DFT results

When neutral Liᵢ in SrMoF₆ [P312] (24-atom supercell) is calculated with HSE06, the calculated width of the largest electronic gap close to E_F is 3.984 eV, the calculated highest occupied to lowest unoccupied eigenvalue gap is 0.000 eV, the total spin moment m_s of the cell is 7 μ_B and the maximum local spin moment is 1.506 μ_B.
When Ga_Ge (4-fold site) in MnCo₄Ge₆ [I4̄2m] (1/18 substitution) is calculated with r2SCAN, the density of electronic states g(E) within roughly 0.4 eV on either side of the Fermi level is 0.309 states/eV per atom, the degree of spin polarisation around E_F is -6.14 %, the total spin moment m_s of the cell is 15.02 μ_B and the maximum local spin moment is 4.389 μ_B.
When a two-dimensional crystal of AlB₇N₄P₄ [Cm] (2-layer slab) is calculated with r2SCAN+D4, the density of electronic states g(E) within roughly 0.2 eV on either side of the Fermi level is 0.048 states/eV per atom.
When a (112̄0) slab of BaCu [R3̄m] (film 4.4 angstroms in thickness) is calculated with PBEsol, the γ_surf is 0.58 J m-2.
We ran HSE06 on the (11-20) surface of Mg4ZnSe5 [R3m] (4.1 Å film) and found that its calculated energy band gap is 3.70 eV.
When neutral V_Pd (site 3 of 3) in MnPd₅ [Amm2] (36-atom supercell) is calculated with SCAN+rVV10, the density of electronic states g(E) within roughly 0.4 eV on either side of the Fermi level is 1.110 states/eV per atom, the total spin moment m_s of the cell is 0.000 μ_B and the maximum local spin moment is 4.160 μ_B.
We ran SevenNet-l3i5 (machine-learned potential) on a neutral O interstitial in HfZr2Zn3 [P4/mmm] (24-atom cell, from the pure elements) (remark: doubtful: it relaxed to a cell whose proportions differ from the given one's by over 8%) and found that its defect formation enthalpy ΔH_f is -2.75 eV.
We ran r2SCAN on neutral V_O (site 6 of 6) in ScZn₃AlO₆ [R3m] (33-atom supercell) and found that its mean outward displacement of first-shell atoms from the defect site is -0.071 Å and its displacement d_max of the most displaced host atom is 0.414 Å.